DFT results

| Compound | System | Theory | Ge-I distance at the transition state (a bond that the reaction forms) [Å] | Lower bound on the transition state's imaginary frequency [cm-1] |
|---|---|---|---|---|
| Si(111), with one H on each top Si atom | etch step I(g) → I (on the site's own Ge), with the surface's Ge-I parted (the first reaction of I• near the Ge-Si back bond of (*Si)GeI3), 1.15 nm² cell | r²SCAN+rVV10 | 2.85 | 51 |